DFT results

With r²SCAN, we obtain for the interface between Zr3Si2 and Si(001), with Te segregation a specific interface energy γi of 0.90 J/m^2.
With r²SCAN, we obtain for the interface between CrP2 and ZnO(000-1) a specific interface energy γi of 1.52 J/m^2.
Calculations on the interface between Mo5Si3 and Si(111), with Pt segregation with r²SCAN yield a specific interface energy γi of 0.86 J/m^2.
With r²SCAN, we obtain for Rh2Sn on AlN(0001) a specific interface energy γi of 2.23 J/m^2.
With r²SCAN, we obtain for the interface between Y3Ge5 and GaAs(001) a specific interface energy γi of -0.24 J/m^2.
With r²SCAN, we obtain for the interface between Hf2Si and Ge(001) a specific interface energy γi of 0.82 J/m^2.
Calculations on the interface between Rh3Te2 and 4H-SiC(0001) with r²SCAN yield a specific interface energy γi of 0.67 J/m^2.
Calculations on the interface between Lu3Si5 and AlN(0001) with r²SCAN yield a specific interface energy γi of 1.36 J/m^2.
With r²SCAN, we obtain for Mo3Ge on Ge(111) a specific interface energy γi of 1.39 J/m^2.
Calculations on the interface between La3In and c-BN(001) with r²SCAN yield a specific interface energy γi of 2.68 J/m^2.
Calculations on the interface between ZrSi2 and InGaAs2(001) with r²SCAN yield a specific interface energy γi of -0.02 J/m^2.
With r²SCAN, we obtain for the interface between Ag and CdS(0001) a specific interface energy γi of 0.66 J/m^2.
Calculations on the interface between Au and GaN(000-1) with r²SCAN yield a specific interface energy γi of 1.03 J/m^2.
Calculations on the interface between Pd and GaN(000-1) with r²SCAN yield a specific interface energy γi of -0.14 J/m^2.
With r²SCAN, we obtain for the interface between RuO2 and β-Ga2O3(010) a specific interface energy γi of 1.12 J/m^2.
Calculations on the interface between HfGa2 and Si(110) with r²SCAN yield a specific interface energy γi of 0.71 J/m^2.